DFT results

PBEsol+DMFT predicts that W$_{3}$MoGeSi$_{7}$ [P4mm, #99] has a largest lasting moment of a d shell in the paramagnet of 0.031 μB, a largest instantaneous moment of a d shell of 1.677 μB and a mass enhancement of the quasiparticles of 1.017.

PBEsol+DMFT gives Cs$_{2}$MnF$_{2}$Cl$_{4}$ [I4/mmm, #139] a largest lasting moment of a d shell in the paramagnet of 3.142 μB and a largest instantaneous moment of a d shell of 3.333 μB.

PBEsol+DMFT predicts that Fe$_{2}$NiTe$_{3}$ [R-3c, #167] has a largest lasting moment of a d shell in the paramagnet of 0.670 μB, a largest instantaneous moment of a d shell of 1.812 μB and a mass enhancement of the quasiparticles of 1.719.

PBEsol+DMFT gives TiTaNb$_{2}$Ge$_{2}$ [P4mm, #99] a largest lasting moment of a d shell in the paramagnet of 0.132 μB, a largest instantaneous moment of a d shell of 1.707 μB and a mass enhancement of the quasiparticles of 1.105.